Simulation summary

According to r2SCAN, TiFeH (Pmma) (no spin) has an atomic volume of 9.2 Å³ per atom.
At the r2SCAN level, K2FeF6 (C2/m) shows a maximum local magnetic moment of 3.11 Bohr magnetons, a μ0M of 0.00 T and a magnetic energy difference ΔE = E_other − EFM (lowest-energy other order) of -1 meV per magnetic atom.